PET-OMAD-S+D3(BJ) (machine-learned potential) run on ordered Al0.5Ga0.5N(11-20) (P3m1), 6.3 Å slab finished: specific surface energy = 2.50 J/m^2
HSE06 run on Cu2 Mo1 Ti3(101) (P4/mmm), 11.8 Å slab (remark: doubtful: it includes the strain energy of another functional's geometry) finished: specific surface energy = 2.31 J/m^2